When Hf2Ge (I4/mcm, No. 140) is calculated with DFT (r2SCAN), the c-axis resistivity scaling figure of merit (ρ0λ) is 10.88 10⁻¹⁶ Ω m².

When LaPt2Zn3 (P6/mmm, No. 191) is calculated with DFT (r2SCAN), the c-axis resistivity scaling figure of merit (ρ0λ) is 6.304 10⁻¹⁶ Ω m².

We ran DFT (r2SCAN) on SrZnGaGe2 (I-4m2, No. 119) (lattice parameters set to SrMgGaGe2 values) and found that its c-axis resistivity scaling figure of merit (ρ0λ) is 13.35 10⁻¹⁶ Ω m².

When Ag4IrCu (I422) (on the lattice of Mg4IrCu) is calculated with BEEF-vdW, the c-axis resistivity scaling figure of merit (ρ0λ) is 19.13 10⁻¹⁶ Ω m².

When BaZnIn3 (I-4m2, No. 119) is calculated with DFT (r2SCAN), the c-axis resistivity scaling figure of merit (ρ0λ) is 25.56 10⁻¹⁶ Ω m².

When BaCa2LaIr (P4/mmm, No. 123) (lattice parameters set to BaCa2LaNi values) is calculated with DFT (r2SCAN), the c-axis resistivity scaling figure of merit (ρ0λ) is 24.95 10⁻¹⁶ Ω m².

When CaPd2PGe (I4mm) is calculated with DFT (r2SCAN), the c-axis resistivity scaling figure of merit (ρ0λ) is 10.11 10⁻¹⁶ Ω m².

When SrPt2As2 (I4/mmm) is calculated with DFT (PBEsol), the c-axis resistivity scaling figure of merit (ρ0λ) is 23.41 10⁻¹⁶ Ω m², the polycrystalline Poisson's ratio ν (Hill average) is 0.364, the polycrystalline longitudinal sound velocity is 3.869 km/s, the polycrystalline shear wave velocity is 1.789 km/s and the Debye temperature (elastic) is 220.7 K.

We ran DFT (r2SCAN) on PtAu2Zn (P4/mmm, No. 123) (lattice parameters set to NiAu2Zn values) and found that its c-axis resistivity scaling figure of merit (ρ0λ) is 25.61 10⁻¹⁶ Ω m².

When MgCuIn (I4mm, No. 107) is calculated with DFT (r2SCAN), the c-axis resistivity scaling figure of merit (ρ0λ) is 34.00 10⁻¹⁶ Ω m².

When SrCdAgSn2 (I-4m2) is calculated with DFT (PBEsol), the c-axis resistivity scaling figure of merit (ρ0λ) is 29.09 10⁻¹⁶ Ω m².

When RhCuAl4 (P3m1, No. 156) is calculated with r²SCAN+D3(BJ), the c-axis resistivity scaling figure of merit (ρ0λ) is 9.643 10⁻¹⁶ Ω m².

We ran DFT (PBEsol) on Ta3W2Mo (P3m1, No. 156) and found that its c-axis resistivity scaling figure of merit (ρ0λ) is 7.965 10⁻¹⁶ Ω m².

When BaLaGa2Ge2 (P-3m1) is calculated with DFT (r2SCAN), the c-axis resistivity scaling figure of merit (ρ0λ) is 23.09 10⁻¹⁶ Ω m².

When TaW2Mo2 (I4/mmm, No. 139) is calculated with DFT (r2SCAN), the c-axis resistivity scaling figure of merit (ρ0λ) is 13.17 10⁻¹⁶ Ω m².

We ran DFT (PBEsol) on ZrVSi (P4/nmm, No. 129) and found that its c-axis resistivity scaling figure of merit (ρ0λ) is 24.77 10⁻¹⁶ Ω m².